Calculated properties

1. zinc-blende GaAs (F-43m), +2.25% shear strain between [110] and [001]: GW (G0W0@PBE) computed smallest direct gap 0.749 eV; vs experiment: unstrained GaAs (F-43m): band gap 1.42 eV (300 K, bulk)
2. B1 FNa: PBE+D3 computed smallest direct gap 6.213 eV; vs experiment: band gap 11.5 eV
3. 3C-CSi: DFT (r2SCAN) computed smallest direct gap 5.075 eV; vs experiment: smallest direct gap 6.0 eV (3C, 298 K)
4. rutile GeO2 (P42/mnm), +1% biaxial strain in the (001) plane: optB86b-vdW computed smallest direct gap 1.372 eV; vs experiment: unstrained GeO2 (rutile, P42/mnm): band gap 4.68 eV